When ordered Al0.75Ga1.25NP (space group P1, triclinic) is calculated with HSE06 hybrid DFT, the energy of mixing from Ga2NP and Al2NP in the Cm structure is 17.63 meV/atom.